DFT results

compound, symmetry, functional, frequency of the lowest Γ-point optical mode (negative values denote imaginary frequencies) [cm⁻¹]
VSb3Se8, R-3m, rVV10, 34.52
InZnSr3, Cmcm, PBEsol, 35.78
Sn2Ga3AgCa3, P-62m, PBEsol, 50.78
GaCoZr2, P21/m, PBEsol, 89.74
Y3GeTe2, Immm, PBEsol, 62.39
MoNb2Zr, P4/mmm, MACE-MPA-0 (machine-learned potential), 106.7
ZnRh4Sc3, R-3m, PET-OMat-S (machine-learned potential), 103.5
AuLa3S6, P-1, PBEsol, 35.89
Sc4AsSe4, I4/m, MACE-MPA-0 (machine-learned potential), 74.54
Pt2Rh4Sc2B, I4/mmm, PBEsol, 95.17
AlGa2Ni4Y, R-3m, r2SCAN, 89.99
Cu4PtRh, P4/mmm, PBEsol, 81.54